DFT results

Task: estimate the r²SCAN result for c-Hf3N4 (remark: doubtful: two programs disagree under PBEsol).
Answer: directionally averaged lattice thermal conductivity κL at 300 K 7.304 W m⁻¹ K⁻¹ and average lattice thermal conductivity of the isotopically pure crystal at 300 K 7.336 W m⁻¹ K⁻¹